{"compound": "CsLuZnSe3", "space_group": "Cmcm", "method": "HSE06", "calculated band-gap energy [eV]": 3.18}
{"compound": "Li2ZrF6", "space_group": "P21/c", "method": "HSE06", "calculated band-gap energy [eV]": 8.61}
{"compound": "ThCr2Si2-type BaZn2P2", "method": "HSE06", "calculated band-gap energy [eV]": 0.50}
{"compound": "Li3RhH4", "space_group": "No. 63", "method": "HSE06", "calculated band-gap energy [eV]": 1.02}
{"compound": "Zn3Te2I2", "space_group": "P-4m2", "method": "r2SCAN+D4", "calculated band-gap energy [eV]": 2.23}
{"compound": "LaZnPO", "space_group": "P4/nmm", "method": "GW (G₀W₀@r2SCAN)", "calculated band-gap energy [eV]": 1.67, "observed": "band gap = 1.5 eV (approximate)"}
{"compound": "Nb8C7", "space_group": "No. 225", "method": "r²SCAN", "calculated band-gap energy [eV]": 0.00}
{"compound": "Ti5N4S", "space_group": "R-3m", "method": "PBEsol", "calculated band-gap energy [eV]": 0.00}
{"compound": "Li11Ge2Si2", "space_group": "No. 12", "method": "r²SCAN", "calculated band-gap energy [eV]": 0.00}
{"compound": "LiOCN", "space_group": "No. 160", "method": "r2SCAN+rVV10", "calculated band-gap energy [eV]": 5.29}
{"compound": "MgHgCd2Te4", "space_group": "C2", "method": "r2SCAN+rVV10", "calculated band-gap energy [eV]": 1.43}
{"compound": "Sr3H4S5", "space_group": "P-3m1", "method": "HSE06", "calculated band-gap energy [eV]": 4.13}
{"compound": "ordered Ga0.5Al0.5Sb", "space_group": "No. 115", "method": "HSE06", "calculated band-gap energy [eV]": 1.07}
{"compound": "Pb2InNbO6", "space_group": "Amm2", "method": "HSE06", "calculated band-gap energy [eV]": 4.02}
{"compound": "TaTc6Ga", "space_group": "No. 187", "method": "r²SCAN", "calculated band-gap energy [eV]": 0.00}
{"compound": "Cu3PSe3S", "space_group": "Pmn21", "method": "DD-r2SCANH with spin-orbit coupling", "calculated band-gap energy [eV]": 1.18}
{"compound": "Sr(PF6)Cl", "space_group": "No. 129", "method": "HSE06", "calculated band-gap energy [eV]": 7.47}
{"compound": "TlY2Te6", "space_group": "No. 139", "method": "vdW-DF-cx", "calculated band-gap energy [eV]": 0.00}
{"compound": "SrGa2As2", "space_group": "No. 166", "method": "HSE06", "calculated band-gap energy [eV]": 0.20}
{"compound": "CaAlSiH", "space_group": "P-3m1", "method": "HSE06", "calculated band-gap energy [eV]": 0.66}
{"compound": "Hf3Zr3TcSb2", "space_group": "No. 189", "method": "PBEsol", "calculated band-gap energy [eV]": 0.00}
{"compound": "HgTeO3", "space_group": "No. 62", "method": "HSE06", "calculated band-gap energy [eV]": 3.86}
{"compound": "SrS7O22", "space_group": "No. 1", "method": "HSE06", "calculated band-gap energy [eV]": 6.97}
{"compound": "Cs2AuSbCl6", "space_group": "No. 225", "method": "HSE06", "calculated band-gap energy [eV]": 0.91}
{"compound": "RbIrSi", "space_group": "No. 129", "method": "vdW-DF3-opt2", "calculated band-gap energy [eV]": 0.00}
{"compound": "cubic BAs", "system": "start: r²SCAN", "method": "GW (G₀W₀@r2SCAN)", "calculated band-gap energy [eV]": 2.07, "observed": "band gap = 1.82 eV (zincblende)"}
{"compound": "La3PSe3", "space_group": "Pm-3m", "method": "DD-r2SCANH with spin-orbit coupling", "calculated band-gap energy [eV]": 1.15}
{"compound": "Pb(NO3)F", "space_group": "No. 38", "method": "HSE06", "calculated band-gap energy [eV]": 4.31}
{"compound": "Ra3BaI8", "space_group": "Pm-3m", "method": "HSE06", "calculated band-gap energy [eV]": 4.60}
{"compound": "Na2CuAs", "space_group": "Cmcm", "method": "HSE06", "calculated band-gap energy [eV]": 1.29}
{"compound": "Rb2Ti6O13", "space_group": "No. 12", "method": "HSE06", "calculated band-gap energy [eV]": 4.41}
{"compound": "PbMoO4", "space_group": "No. 141", "method": "an optimally tuned hybrid with spin-orbit coupling", "calculated band-gap energy [eV]": 4.34}